Formula & Symmetry & Case & Method & Remark & Result \\
\hline
AuCuK$_2$S$_2$ & C2/m, no. 12 & - & PBEsol & - & calculated smallest direct gap 1.338 eV \\
ordered Sn$_{0.125}$Ge$_{0.125}$Si$_{0.75}$ & P3m1, no. 156 & - & LDA & - & volume 21.3 Å³ per atom \\
InPdSr & C2/m, no. 12 & - & PBEsol & without LO-TO splitting & top optical phonon 147 cm⁻¹ \\
F$_6$FePt & R$\bar{3}$, no. 148 & - & HSE06 & - & largest spin moment on one atom 4.171 μB \\
KNa$_2$Sc$_3$Se$_6$ & Cm, no. 8 & - & r²SCAN+D3(BJ) & - & mean electronic relative permittivity 6.067; long-wavelength refractive index (mean over directions) 2.463 \\
Fe$_2$Ti$_3$Zn & P4/mmm, no. 123 & P = 7.5 GPa & r²SCAN+rVV10 & - & volume 12.9 Å³ per atom \\
stannite Ag$_2$CoS$_4$Sn & - & ε$_{biax}$ = -0.8% in the (100) plane & PBEsol & - & volume 21.3 Å³ per atom \\
BeCd$_2$S$_4$Se$_2$Zn$_3$ & P1, no. 1 & - & HSE06 & - & calculated band gap 2.82 eV \\